DFT results

Calculations on Cu4PdCa in F-43m with OFR2 yield an atomic volume of 14.2 Å³/atom.
With DFT (r2SCAN), we obtain for Ga2B2P3Sb in R3m a heat of formation of -0.16 eV/atom.